Calculated properties

Q: What does rev-vdW-DF2 give for CH₃CH₂CH(a) → CH₃CH₂C(a) + H(a) on the Si-terminated (110) face of Mo₃Si (remark: not checked against measurements)?
A: The energy of reaction with all species adsorbed separately is 0.22 eV.

Q: What does r²SCAN+rVV10//rev-vdW-DF2 give for the reaction vtms* → Si(CH3)2(CHCH2)* + CH3* on Al-terminated θ-CuAl2(001) (vtms: vinyltrimethylsilane, SiC5H12) (remark: not checked against measurements)?
A: The energy of reaction with all species adsorbed separately is 0.30 eV.

Q: What does r²SCAN+rVV10 give for the reaction Mo(C6H6)* + H2 → MoH(C6H6·H)* on a-Al₂O₃ surface (7.2 OH·nm⁻²) after conversion of Mo(C₆H₆)₂ to Mo(C₆H₆)* with C₆H₆ evolution (1.11 nm² of surface per supercell) (remark: not checked against measurements; one patch of a glass that a learned potential made; the precursor's own reaction is doubtful; the slab has a lower form)?
A: The E(adsorbed products) − E(separated reactants) is 0.05 eV.

Q: What does rev-vdW-DF2 give for the reaction TiI3* → TiI2* + I* on Si-terminated C49-TiSi2(021) (axes a < c < b) (remark: this method puts whole depositions too far uphill)?
A: The energy of reaction with all species adsorbed separately is -0.39 eV.

Task: estimate the optB88-vdW//rev-vdW-DF2 result for the dissociation of adsorbed AlClF₂ into adsorbed AlClF and F on the Al/Ir-terminated IrAl(110) surface (remark: this method puts whole depositions too far uphill).
Answer: energy of reaction with all species adsorbed separately 0.66 eV

Task: estimate the r²SCAN+rVV10 result for the reaction P-O + H2O → P-OH + H-O of one molecule with one P-O bond in BPSG with an atomic ratio B:P:Si = 3:2:14 (modeled as Si₂₈B₆P₄O₇₅) (mean of representative bonds, n = 3) (remark: this method missed its lab check on reaction energies; the glass is a bond-switching model).
Answer: overall reaction energy from the free gas molecule and guest-free glass to the product (negative if downhill) -0.51 eV

Q: What does r²SCAN+rVV10//rev-vdW-DF2 give for the reaction Mo(PhMe)2* → Mo(PhMe)* + PhMe* on Mo(110) (remark: this method puts whole depositions too far uphill)?
A: The energy of reaction with all species adsorbed separately is -3.57 eV.

Task: estimate the r²SCAN+rVV10//rev-vdW-DF2 result for the reaction Pt(MeCp)(CH3)* → Pt(MeCp)* + CH3* on Si-terminated PtSi(011) (axes b < a < c) (remark: this method puts whole depositions too far uphill).
Answer: energy of reaction with all species adsorbed separately -1.41 eV

Task: estimate the rev-vdW-DF2 result for the reaction cyclo[C(CH2CH3)CH2CH2CH2CH]* → cyclo[C(CH2CH3)CH2CH2CHCH]* + H* on Ni/Si-terminated NiSi(010) (axes b < a < c) (remark: not checked against measurements).
Answer: energy of reaction with all species adsorbed separately 0.30 eV

Task: estimate the optB88-vdW//r²SCAN+rVV10 result for the reaction Hf(NMe2)4 → C8H23HfN4* + H* (by C-H scission; Hf(NMe2)4 = tetrakis(dimethylamido)hafnium) at a full inhibitor layer of methoxytrimethylsilane (bound by SiMe3(OMe) → SiC4H11O* + ½ H2; 2.7 per nm²) on pristine W(110) (1.48 nm² of surface per supercell) (remark: not checked against measurements).
Answer: E(adsorbed products) − E(separated reactants) 0.21 eV

Q: What does RPBE//rev-vdW-DF2 give for the reaction Ir(EtCp)(chd)* + O* → Ir(cyclo[CH2CHCHCHCHCH])(EtCp)* + OH* on Ir(111) (chd: 1,3-cyclohexadiene) (remark: this method puts whole depositions too far uphill)?
A: The energy of reaction with all species adsorbed separately is -1.33 eV.

Q: What does optB88-vdW//rev-vdW-DF2 give for CCHCHC(CH)CHC(a) → CCHCHC(C)CHC(a) + H(a) on the Ru(0001) facet (remark: not checked against measurements)?
A: The energy of reaction with all species adsorbed separately is -0.18 eV.

Task: estimate the optB88-vdW//rev-vdW-DF2 result for the reaction TiCpCl3* → Ti(cyclo[CCHCHCHCH])Cl3* + H* on Al-terminated Al3Ti(110) (remark: this method puts whole depositions too far uphill).
Answer: energy of reaction with all species adsorbed separately -0.38 eV

Task: estimate the RPBE//rev-vdW-DF2 result for the dissociation of SiCl₃N(C(CH₃)(NCH₃))(CH₃)* into Me-amd* and SiCl₃* on the Ni-terminated δ-Ni₂Si(100) surface (axes b < a < c) (Me-amd: N,N'-dimethylacetamidinate) (remark: not checked against measurements; a lower, chelated state may have been missed).
Answer: energy of reaction with all species adsorbed separately -1.05 eV

Task: estimate the rev-vdW-DF2 result for the decomposition of surface-bound Al(CH₃)₂Br to surface-bound Al(CH₃)Br and CH₃ on aluminum-terminated Al₃Ta(110) (remark: this method puts whole depositions too far uphill).
Answer: energy of reaction with all species adsorbed separately 0.24 eV

Task: estimate the r²SCAN+rVV10 result for the reaction O-H* + (O)2Ti(OiPr)2* → (O)3Ti(OiPr)* + iPrOH (later ligand exchange; following O-H* + Ti(OiPr)4 → O-Ti(OiPr)3* + iPrOH and then O-H* + O-Ti(OiPr)3* → (O)2Ti(OiPr)2* + iPrOH; the grafted Ti is bonded to two O of the surface) on hydroxylated anatase TiO₂(001) surface with a terminal OH density of 4.7 nm⁻² (slab model with a 1.28 nm² lateral cell) (remark: not checked against measurements).
Answer: E_rxn to the isolated products, best site sampled 0.97 eV